r2SCAN+rVV10 predicts that MoTe3O9 (P21) has a density ρ of 5.52 g cm⁻³, a decomposition energy (negative if stable) of 46 meV atom⁻¹ and a cohesive energy per atom of 4.37 eV per atom.